Computed values

compound  space group  case  functional  result
monoclinic YScIn2N4  Cm, no. 8  -  PBEsol on HSE06 bands with spin–orbit coupling  one-third of the trace of the electron mobility tensor at room temperature 1077 cm²/(V s)
w-boron nitride  P63mc, no. 186  (11-20) plane strained biaxially by -0.5%  r²SCAN  energy relative to the unstrained structure 1.123 meV atom⁻¹; average in-plane normal stress (+ tensile, − compressive) -5.418 GPa